{"compound": "O vacancy close to the Al0.25Ga0.75N(0001)/Al2O3 interface", "system": "1.7 Å into the amorphous Al2O3 from interface 2, the N face, (000-1), of Al0.25Ga0.75N against Al2O3, total charge +1, reaction: H in the O vacancy → the vacancy + H on a nearby anion", "method": "r2SCAN", "remark": "one path at one site in one model; a higher saddle may be missing; the products have a lower arrangement; only H's modes are counted, with one too many at the saddle; not checked against measurements", "vibrational zero-point term in the forward activation barrier for ¹H [eV]": 0.089, "zero-point correction to the forward migration or reaction barrier for ²H [eV]": 0.063, "ΔE_ZPE,rev (H) [eV]": -0.028, "zero-point correction to the reverse barrier with deuterium [eV]": -0.020, "ZPE correction to ΔE_rxn with ordinary hydrogen (protium) [eV]": 0.118, "difference in zero-point energy between products and reactants, with deuterium [eV]": 0.083}
{"compound": "tantalum nitride (TaN)", "space_group": "P-6m2", "system": "iodine trapped by the nitrogen vacancy, I next to 6 Ta and 8 N, including the vacancy's formation, I taken from I2 gas, removed N referred to the pure element", "method": "PBEsol on rescaled r2SCAN geometries", "remark": "not checked against measurements; the small cell strains the trapped impurity, raising its energy", "solution energy without ZPE correction [eV]": 12.07, "zero-point-corrected dissolution energy (zero-point term from r²SCAN) [eV]": 12.12}
{"compound": "one Zn atom on free-standing monolayer 1H-WSe2 with O in place of one Se of the upper face", "system": "where it lands from above", "method": "r2SCAN+rVV10", "remark": "this method missed its lab check", "signed height from the midplane of the layer, positive above [Å]": 3.52}
{"compound": "slab of AlN(0001) passivated with OH on ¾ of its uppermost Al atoms and H2O on the remaining ¼, at an added HF coverage of 1.0 per nm²", "system": "1.00 nm² cell", "method": "rev-vdW-DF2//r2SCAN+rVV10", "remark": "a rebuilt layer, which a real surface needn't reach; the polar slab has an unscreened field; the starting surface has a lower form", "modification-induced vacuum level shift, measured against the potential deep inside the slab [eV]": 0.65}
{"compound": "gaseous Mg(EtCp)(OH)", "system": "name: (ethylcyclopentadienyl)(hydroxo)magnesium", "method": "binary-encounter-Bethe (BEB) theory on Hartree-Fock orbitals with an ωB97M-V threshold", "remark": "not checked against measurements", "Maxwellian electron-impact ionization rate coefficient at Te = 2 eV [m³/s]": 7.2e-16, "Maxwellian electron-impact ionization rate coefficient at Te = 3 eV [m³/s]": 4.8e-15, "Maxwellian electron-impact ionization rate coefficient at Te = 5 eV [m³/s]": 2.8e-14, "Maxwellian electron-impact ionization rate coefficient at Te = 10 eV [m³/s]": 1.4e-13}
{"compound": "bare (110)-oriented copper surface", "system": "ordered monolayer of the phosphonic acid C18H39O3P (R-PO(OH)2 → RPO3H* + ½ H2, R = octadecyl)", "method": "r2SCAN+rVV10 on rev-vdW-DF2 geometries", "remark": "this kind of calculation missed its lab check", "optimal packing density among 3.19, 3.72 and 4.46 (lowest energy per molecule) [molecules/nm²]": 4.46}
{"compound": "a shorted capacitor of polar (Pca21) ZrO2 (001) between Ti-ended TiN(111) electrodes", "system": "8 cation planes thick, rock-salt TiN strained to fit the film, abrupt single-domain model, polarization counted from cubic fluorite, with 1/2 O removed and 1/2 F added for each outermost cation at its top interface, at the top electrode", "method": "RPBE on r2SCAN+rVV10 geometries", "remark": "the same calculation in r2SCAN+rVV10 missed its lab check; a band edge is near the Fermi level in r2SCAN+rVV10, so carriers may spill into the film; electrons in the film probably pin an interface's barrier; includes any change in the interface's bonding", "change in electron Schottky barrier height on polarization reversal (P away from minus toward the electrode) [eV]": 0.05}
{"compound": "vacuum-separated Hf0.5Zr0.5O2 (100) slab containing 6 cation planes and constructed from the antipolar orthorhombic structure (space group Pbca)", "system": "indexed on a 10.0 × 5.2 × 5.1 Å cell, Hf and Zr in alternate planes, with 1 HCl taken up on each face per 27 Å² cell", "method": "HSE06 on r2SCAN+rVV10 geometries", "remark": "not checked against measurements; sensitive to the arrangement of H", "absolute difference in E_vac between the top and bottom surfaces [eV]": 0.00}
{"compound": "2×2 In adatom structure of clean InN(0001)", "system": "neutral Sn atom on In's site, 1.30 nm² cell", "method": "r2SCAN+rVV10", "remark": "this method missed its lab check; its electronic state is in doubt; the polar slab has an unscreened field", "segregation energy from the fifth atomic layer to a threefold site in the top atomic layer (negative if favorable) [eV]": 0.10}
{"compound": "reaction MoH2Cp2* → MoH2(cyclo[CCHCHCHCH])(Cp)* + H* on Si-terminated tetragonal MoSi2(112) precovered with 7.3 H per nm²", "system": "1.65 nm² cell", "method": "r2SCAN+rVV10//rev-vdW-DF2", "remark": "the same calculation in rev-vdW-DF2 missed its lab check on clean surfaces' barriers", "ETS − E(gas-phase reactant) [eV]": -0.39}
{"compound": "aqueous cleavage of the Si-P bond of SiF3-PH2 (a cluster model of phosphorus-doped silicon) by HF", "system": "3 further explicit waters, etchant at 1 mol/L, associative path", "method": "ωB97M-V/C-PCM//B3LYP-D4", "remark": "this method missed its lab check", "relative Gibbs energy of the pre-reactive complex (25 °C, separated reactants as zero) [kJ/mol]": 36.9, "Gibbs free energy of the first transition state (Si-F bond formation and 2 H transfers) relative to the separated reactants at 25 °C [kJ/mol]": 42.6, "Gibbs free energy of the first intermediate (adduct) relative to the separated reactants at 25 °C [kJ/mol]": 20.2, "TS2 free energy vs. free reactants (2 H transfers, 25 °C) [kJ/mol]": 42.6, "G(INT2, adduct) − G(separated reactants) at 25 °C [kJ/mol]": -14.6, "free energy of the Si–O bond-forming transition state TS3 relative to the isolated reactants at 25 °C [kJ/mol]": -9.0}
{"compound": "amorphous indium gallium oxide with an atomic In:Ga ratio of 1:5", "system": "O atom (bonded to 3 Ga; 2.65 Å from the defect) at interstitial H (charge +1; as a hydroxyl; nearest metals Ga at 2.4 Å, Ga at 2.5 Å, In at 2.5 Å, Ga at 2.7 Å and Ga at 3.3 Å)", "method": "LAK on r2SCAN geometries", "remark": "such values missed their lab check; a learned potential made the glass", "¹⁷O NMR quadrupolar coupling parameter C_Q [MHz]": 7.06}
{"compound": "tetragonal PbTiO3", "space_group": "P4mm", "system": "Au on Ti's site", "method": "DD-RSH-CAM", "remark": "a charge may not be stable", "most positive stable charge state [e]": 1}
{"compound": "a-InGaZnO (In:Ga:Zn = 5:1:6)", "system": "In atom (bonded to 6 O; 3.24 Å from the defect) at an O vacancy with one H 3.3 Å away (charge -1; as H on metal; the missing O was bonded to 2 In and 2 Zn; the metals nearest to the vacant site are In at 1.6 Å, Zn at 1.8 Å, Zn at 2.0 Å, Zn at 2.3 Å and Zn at 3.6 Å)", "method": "HSE06 on r2SCAN geometries", "remark": "such values missed their lab check, which had only other elements; a learned potential made the glass; it may ionize in a larger cell; metals trap two of the electrons, and in HSE06 such forms are almost never as stable as charge +1", "C_Q (e²qQ/h) of ¹¹⁵In [MHz]": -136}
{"compound": "SrTiO3 in the cubic Pm-3m structure with 3.7% of the Ti atoms replaced by Nb (6.2×10²⁰ cm⁻³)", "system": "periodic array of neutral dopants, at the undoped r2SCAN lattice, no spin-orbit coupling", "method": "TASK on r2SCAN geometries", "remark": "the same calculation in HSE06 missed its lab check; forms that distort the whole host were lower", "computed doping-induced band gap change between the host-like band edges [eV]": 0.060}
{"compound": "borophosphosilicate glass (Si28B6P4O75, B:P:Si = 3:2:14)", "system": "reaction Si-O + H2S → Si-SH + H-O of one molecule with one Si-O bond, at one 1.66 Å bond picked for a low transition state, with the attacked Si bonded to 4 O, and the leaving O to 1 P and 1 Si at an angle of 123° to the bond, with the molecule beside it, before it reacts", "method": "r2SCAN+rVV10", "remark": "the glass is a bond-switching model; other bonds change too", "net atomic charge on the attacked Si (Bader) [e]": 3.27, "leaving O Bader charge [e]": -1.60, "net Bader charge on the reacting molecule's S [e]": -0.02, "QTAIM charge of the transferred H atom [e]": -0.05}